1. MgSc5N6 in C2/m: r2SCAN E_f -1.86 eV/atom
2. InGa2Al in Pmmm: r2SCAN C11 91.6 GPa, C12 37.6 GPa, C13 34.9 GPa, C22 71.1 GPa, C23 62.1 GPa, C33 79.2 GPa
3. Ba2NdRuO6 in C2/m: r2SCAN m_h* (⊥ bc plane) 2.3 mₑ, m_h* (∥ c) 4.6 mₑ, m*_h,b 4.6 mₑ
4. NaAgPdCl6 in P42nm: r2SCAN nearest-neighbour bond length d(Pd–Cl) 2.35 angstrom, nearest-neighbour bond length d(Ag–Cl) 2.61 angstrom, nearest-neighbour bond length d(Na–Cl) 2.74 angstrom
5. CaSnSeS in Pmm2: r2SCAN+rVV10 bulk modulus B 49 GPa
6. C2H5Cd2N5O8S2 in P-1: r2SCAN+rVV10 shifted to the HSE06 gap refractive index extrapolated to infinite wavelength 1.71, high-frequency dielectric constant 2.92, n(589 nm) 1.73, Δn (long-wavelength limit) 0.144, birefringence at a wavelength of 589 nm 0.154, Abbe no. 52
7. Na3Cu2IrO6 in C2/m: r2SCAN calculated E_g 0.22 eV
8. RaSiO3 in P212121: r2SCAN m_e* along c 0.34 mₑ, electron effective mass along b 0.41 mₑ, m_e* along a 0.43 mₑ